ωB97X-D3(BJ) run on the transition state of the gas-phase ligand exchange NbCl5 + SiH2I2 → NbCl4I + SiH2ClI, singlet path finished: breaking Nb–Cl bond length = 2.58 Å, MBO(Nb–Cl) for the breaking bond = 0.57, breaking Si–I bond length = 2.71 Å, MBO(Si–I) for the breaking bond = 0.64, bond-forming Nb···I distance = 2.81 Å, Mayer bond order between the bond-forming Nb and I atoms = 0.79
ωB97X-D3(BJ) run on the transition state of the gas-phase protolysis NbCl5 + (CH3)3CNH2 → Nb((CH3)3CNH)Cl4 + HCl, singlet path finished: breaking Nb–Cl bond length = 2.85 Å, MBO(Nb–Cl) for the breaking bond = 0.46, breaking H–N bond length = 1.59 Å, MBO(H–N) for the breaking bond = 0.14, bond-forming Nb···N distance = 2.04 Å, Mayer bond order between the bond-forming Nb and N atoms = 0.88
ωB97X-D3(BJ) run on precursor complex in the gas-phase ligand metathesis of NbCl₅ with SiH₃N(CH₃)₂ yielding Nb(N(CH₃)₂)Cl₄ and SiH₃Cl, spin singlet finished: r_Nb–Cl (bond cleaved in the reaction) = 2.33 Å, Mayer bond order of the reaction's scissile Nb–Cl bond = 1.08, r_Si–N (bond cleaved in the reaction) = 1.80 Å, Mayer bond order of the reaction's scissile Si–N bond = 0.85, r_Nb–N (bond formed during the reaction) = 2.44 Å, Nb-N MBO (bond formed on reaction) = 0.33
ωB97X-D3(BJ) run on product complex in the NbCl₄ + CH₃Cl abstraction channel of the gas-phase NbCl₅ + CH₃ reaction, doublet state finished: r_Nb–Cl (bond cleaved in the reaction) = 2.75 Å, Mayer bond order of the reaction's scissile Nb–Cl bond = 0.33, r_C–Cl (bond formed during the reaction) = 1.78 Å, C-Cl MBO (bond formed on reaction) = 0.92
ωB97X-D3(BJ) run on intermediate of the gas-phase ligand exchange NbCl5 + Al(N(CH3)2)3 → Nb(N(CH3)2)Cl4 + Al(N(CH3)2)2Cl, 2S+1 = 1, both reactant-side and product-side bonds present finished: r_Nb–Cl (bond cleaved in the reaction) = 2.55 Å, Mayer bond order of the reaction's scissile Nb–Cl bond = 0.66, r_Al–N (bond cleaved in the reaction) = 1.98 Å, Mayer bond order of the reaction's scissile Al–N bond = 0.55, r_Nb–N (bond formed during the reaction) = 2.21 Å, Nb-N MBO (bond formed on reaction) = 0.59
ωB97X-D3(BJ) run on the gas-phase insertion NbCl5 + SiF2 → Nb(SiClF2)Cl4 finished: d(Nb-Cl) for the reacting bond of reactant 1 = 2.30 Å, Mayer bond order of the reacting Nb-Cl bond in the first reactant = 1.13, atomic charge of Nb in the first reactant from Hirshfeld population analysis = 0.74 e
ωB97X-D3(BJ) run on homogeneous gas reaction in which NbF₅ and SiCl₄ swap ligands to yield NbClF₄ and SiCl₃F finished: newly formed Nb–Cl bond distance in product 1 = 2.25 Å, MBO(Nb–Cl) for the new bond in the first product = 1.12, Hirshfeld charge of Nb in the first product = 1.06 e, length of the newly formed Si–F bond in the second product = 1.58 Å, Mayer bond order (MBO) of the newly formed Si–F bond in the second product = 1.18, partial atomic charge of silicon in the second product (Hirshfeld method) = 0.42 e
ωB97X-D3(BJ) run on the product complex of the gas-phase abstraction NbCl5 + SiH3 → NbCl4 + SiH3Cl, doublet finished: r_Nb–Cl (bond cleaved in the reaction) = 2.78 Å, Mayer bond order of the reaction's scissile Nb–Cl bond = 0.31, r_Si–Cl (bond formed during the reaction) = 2.10 Å, Si-Cl MBO (bond formed on reaction) = 0.95
ωB97X-D3(BJ) run on homogeneous gas reaction in which NbI₅ and SiH₂Cl₂ swap ligands to yield NbClI₄ and SiH₂ClI finished: newly formed Nb–Cl bond distance in product 1 = 2.30 Å, MBO(Nb–Cl) for the new bond in the first product = 1.17, Hirshfeld charge of Nb in the first product = 0.51 e, length of the newly formed Si–I bond in the second product = 2.41 Å, Mayer bond order (MBO) of the newly formed Si–I bond in the second product = 1.18, partial atomic charge of silicon in the second product (Hirshfeld method) = 0.30 e